RPBE ΔSCF on r²SCAN+rVV10 geometries run on clean Cu(111) surface, surface Cu atom (bonded to H and 9 Cu; level with the adsorbate-free surface's top heavy atom; one of 3 alike) beside adsorbed atomic H, adsorbed at a surface density of 1.14 × 10¹⁴ per cm² finished: Cu 2p3/2 binding energy (referenced to the Fermi level, calibrated to one measured line) = 932.71 eV, binding energy offset of the copper 2p3/2 photoemission peak from the substrate's own peak = -0.10 eV